orthorhombic antimony(III) selenide, Cl(i) / r2SCAN+rVV10 (remark: the guest may have taken a host atom's site) / nearest-neighbour Cl–Sb distance, charge state +3: 2.58 Å / nearest-neighbour Cl–Sb distance, charge state +1: 2.59 Å